Simulation summary

- eriochalcite (H₄CuO₂Cl₂), under 5 GPa: rev-vdW-DF2 electron effective mass 1.51 m_0
- LaTiNO₂ (Pmma, orthorhombic): MACE-MPA-0 (machine-learned potential) mean atomic volume 12.5 Å3/atom
- gallium aluminum phosphide Ga₄AlP₅ (I4̄m2, tetragonal): GFN1-xTB (tight binding) softest optical mode frequency at q = 0 (negative if unstable) 69.73 cm⁻¹
- intermetallic Sr₂InBi₅ (Cmmm, orthorhombic): PBEsol average DOS within approximately ±0.2 eV of the Fermi level 0.641 states/eV per atom, total energy with respect to the I4/mmm structure 6.50 meV/atom
- zirconium niobium rhenium sulfide Zr₂NbReS₈ (Imm2, orthorhombic), under uniaxial strain of +1.5% in the [001] direction: vdW-DF2 average DOS within approximately ±0.4 eV of the Fermi level 0.320 states/eV per atom
- Zr2CoGe2 (C2/m): PBEsol mean atomic volume 16.4 Å3/atom
- Li₂CsAsI₆ (R3̄, rhombohedral): r2SCAN hole effective mass mh* harmonically averaged over directions 1.722 m_0, G_VRH 5.55 GPa, polycrystalline Young's modulus (Hill) 14.09 GPa, elastic constant C11 24.95 GPa, elastic constant C12 7.19 GPa
- Sc₂GeO₂ (I4/mmm, tetragonal): BEEF-vdW mean atomic volume 16.4 Å3/atom
- MnAlPb (P4/nmm): PBEsol polycrystalline P-wave velocity 4.029 km s⁻¹, isotropic aggregate VS 2.335 km s⁻¹, elastic Debye temperature θD 293.7 K
- Sr2Au4AgSn3 (P-4m2), +2% biaxial strain in the (001) plane: r2SCAN (001) out-of-plane strain -2.311 %
- intermetallic TiVMoGa₄ (I4̄m2, tetragonal): LDA+SOC mean atomic volume 14.5 Å3/atom
- intermetallic Cr₃Mo₃Sn₂ (R3̄, rhombohedral): SevenNet-l3i5 (machine-learned potential) formation energy from the elements 0.09 eV/atom
- Sn₂SeTe, two-dimensional structure: LDA electron affinity χ 3.70 eV
- Ga₃NAs₂ (P3m1, trigonal): PBEsol mean atomic volume 18.8 Å3/atom
- HfSSe (P6₃mc, hexagonal), uniaxial [11̄00] strain of +1.5%, laterally clamped: GW (G0W0@r2SCAN) theoretical minimum direct band gap 2.593 eV
- titanium bismuth arsenide Ti₂BiAs (R3̄m, rhombohedral), constrained to the Zr₂BiAs lattice: PBEsol+DMFT maximum long-time d-shell magnetic moment in the paramagnetic phase 0.261 μB, maximum instantaneous local moment of a d shell 1.685 μB, ratio of the quasiparticle effective mass to the band mass 1.313
- titanium tungsten nickel silicide TiW₂NiSi₄ (Pm, monoclinic): r2SCAN+rVV10 formation energy from the elements -0.21 eV/atom
- Sc5Ag4In (P4/mmm), +2.25% biaxial strain in the (001) plane: r2SCAN mean atomic volume 20.8 Å3/atom
- C₂N₄O₄Se₃ (C2/c, monoclinic): HSE06+D3(BJ) (remark: doubtful: it includes the strain energy of another functional's geometry) formation energy from the elements 0.43 eV/atom
- NaCl-type HgSe: HSE06 (remark: doubtful: it includes the strain energy of another functional's geometry) total energy with respect to the P63/mmc structure 99.99 meV/atom
- indium lead manganese chloride In₂PbMnCl₆ (R3̄, rhombohedral): HSE06 magnetization M 0.50 μ_B/atom
- gallium bromide GaBr₂ (C2/m, monoclinic), under 3 GPa: HSE06 absorption edge at α = 10 μm⁻¹ 3.931 eV, reflectivity at 589 nm 13.98 %, refractive index n (λ = 589 nm) 2.194, k at 589 nm 0.000, refractive index n (λ = 193 nm) 2.276, k at 193 nm 1.126
- C₁₂F₈N₄S₂ (C2/m, monoclinic), under 3 GPa: HSE06+D3(BJ) theoretical bandgap energy 0.61 eV
- intermetallic Ba₂IrCuZn₄ (Amm2, orthorhombic): PET-MAD-S 1.6 (machine-learned potential) G_VRH 23.45 GPa, polycrystalline Young's modulus (Hill) 61.04 GPa, Poisson's ratio (Hill) 0.301, polycrystalline P-wave velocity 3.360 km s⁻¹, isotropic aggregate VS 1.791 km s⁻¹, elastic Debye temperature θD 211.1 K